the aqueous cleavage of the Si-Sb bond of SiF3-SbH2 (a cluster model of antimony-doped silicon) by HF2⁻ (3 further explicit waters, etchant at 1 mol/L, associative path) was studied in r²SCAN-D4/SMD//B3LYP-D4 (remark: this method missed its lab check), where its free energy of the H-transfer transition state TS4 relative to the isolated reactants at 25 °C equals -28.6 kJ/mol and its G_rel of the product complex (25 °C, reference: infinitely separated reactants) equals -124.4 kJ/mol.